Formula & Symmetry & System & measured & Method & Remark & Result \\
\hline
Fe3O4 & I41/amd & - & Fe3O4 (Fd-3m): ordered moment 3.7 μB (powder, for Fe, 298 K, B (octahedral) site, room temperature uncertain) & r²SCAN & - & electronic density of states near the Fermi level (within about 0.4 eV) 0.484 states/eV per atom; spin polarisation near the Fermi level -99.81 %; largest single-site spin moment (m$_{max}$) 4.038 μ_B \\
Mg$_2$SeS$_5$ & C2/c & - & - & PET-OMat-S (machine-learned potential) & - & Voigt–Reuss–Hill shear modulus 21.92 GPa; Young's modulus (Voigt–Reuss–Hill average) 55.33 GPa; highest Gamma-point phonon wavenumber of the calculated cell 510.9 cm^-1; VRH Poisson's ratio 0.262; longitudinal sound velocity v$_l$ (polycrystalline) 4.920 km s⁻¹; polycrystalline transverse sound velocity 2.793 km s⁻¹ \\
LaAl & Cmcm & Sn substituting for Al (10-fold site), 1 in 16 & - & r²SCAN & - & ΔE$_{sub}$ -0.55 eV \\
SrCaAuN & Cmcm & - & - & PET-OMAD-S+D3(BJ) (machine-learned potential) & - & atomic volume 19.9 Å³/atom \\
Ni3GeSi & P-6m2 & (11-20) surface, 7.6 Å film & - & r²SCAN & - & γ$_{surf}$ 1.68 J/m2 \\
GaBPSb & P3m1 & neutral Ga interstitial, 36-atom cell, from the pure elements & - & TM & doubtful: it includes the strain energy of another functional's geometry & formation energy E$_f$ 3.06 eV \\
Sn2ZnO3 & Pmn21 & neutral O vacancy (next to 2 Sn and 1 Zn), 24-atom cell, from the pure elements & - & r2SCAN+rVV10 & - & formation energy E$_f$ 3.70 eV \\
SrCuMnTe$_3$ (010) & P2$_1$/m & thickness t = 4.1 Å & - & PBEsol+SOC & - & net magnetic moment μ 0.67 μB/atom \\
LuAgSn & - & (10$\bar{1}$0) thin film, around 8 Å in thickness & - & r²SCAN & - & E$_{vac}$ − E$_F$ 4.60 eV \\
Ca$_2$Pd$_3$Si & R$\bar{3}$m & Ca$_\text{Pd}^{×}$, cell size N$_{atoms}$ = 24 & - & MS0 & - & electronic density of states near the Fermi level (within about 0.4 eV) 0.385 states/eV per atom \\
PdFe$_2$CoNi & P4mm & - & - & EAM (force field) & - & atomic volume 12.1 Å³/atom \\
BaCF (010) & C2/m & thickness t = 8.7 Å & - & HSE & - & ionization potential (IP) 4.93 eV \\
Tl2ReCl6 & Fm-3m & - & - & TASK & not the ground state & largest single-site spin moment (m$_{max}$) 2.722 μ_B \\
MgMo2Si2 & P4/mbm & - & - & HSE & - & computed band gap 0.00 eV \\
HgSbTeI & Cm & - & - & PET-OMat-S (machine-learned potential) & without LO-TO splitting & top zone-centre optical mode 169 cm^-1 \\
Sc6MnAs2 & P-62m & - & - & r2SCAN+rVV10 & - & electronic density of states near the Fermi level (within about 0.2 eV) 0.657 states/eV per atom \\
HfTiZn2 & Fm-3m & - & - & r2SCAN+SOC & - & electronic density of states near the Fermi level (within about 0.4 eV) 0.533 states/eV per atom \\
LaNb$_2$Al$_4$ & I4/mmm & - & - & TM & - & electronic density of states near the Fermi level (within about 0.4 eV) 0.720 states/eV per atom \\
Sr$_2$UCu$_2$S$_5$ & C2/m & - & - & PBEsol+SOC & - & largest single-site spin moment (m$_{max}$) 1.616 μ_B; max. abs. orbital moment on a single atom 1.986 μ_B \\
KSe & P-62m & neutral K vacancy (site 1 of 2), 36-atom cell & - & GGA-PBEsol & - & computed largest energy gap near the Fermi level 0.584 eV; computed electronic gap between occupied and empty levels 0.000 eV \\
chalcopyrite copper indium telluride & - & Mn$_\text{Cu}$, substitution level 1/10 & - & PET-OMat-S (machine-learned potential) & - & ΔE$_{sub}$ 0.36 eV \\
TaVCr$_2$W$_2$Mo$_2$ & P$\bar{4}$m2 & - & - & r²SCAN & - & atomic volume 14.6 Å³/atom \\
YZrN$_2$ & P4/mmm & Ti$_\text{Y}$, substitution level 1/8 & - & SCAN+rVV10 & - & electronic density of states near the Fermi level (within about 0.4 eV) 0.254 states/eV per atom \\
GeSiO$_4$ & P222$_1$ & V$_\text{O}^{×}$ (next to 2 Si), 24-atom simulation cell, with respect to the elemental phases & - & HSE & - & formation energy E$_f$ 5.58 eV \\